First-principles data

elemental silicon, Ga on a lattice site neighboring Au on a lattice site (Ga_{Si}–Au_{Si}), charge -1, spin 1/2, about Cs symmetry, nucleus: Au with 3 Si at 2.36 to 2.39 Å and 1 Ga at 2.65 Å, part of the defect, 2.39 Å from the atom with the most spin
functional: DD-PBE0 on HSE06 geometries
remark: transition-metal guests' couplings missed their lab check; the orbital term is left out, and may be large
isotropic part of the ¹⁹⁷Au hyperfine tensor: -29.4 MHz
¹⁹⁷Au anisotropic hyperfine coupling b (A∥ = a + 2b): 17.9 MHz

gallium mononitride, Au interstitial (Au_{i}), charge +2, spin 1/2, about Cs symmetry, nucleus: Au with 2 N at 1.90 to 2.08 Å and 2 Ga at 2.33 to 2.42 Å, part of the defect, 1.9 Å from the atom with the most spin
functional: DD-PBE0 on HSE06 geometries
remark: transition-metal guests' couplings missed their lab check; the orbital term is left out, and may be large
isotropic part of the ¹⁹⁷Au hyperfine tensor: -63.1 MHz
¹⁹⁷Au anisotropic hyperfine coupling b (A∥ = a + 2b): -5.72 MHz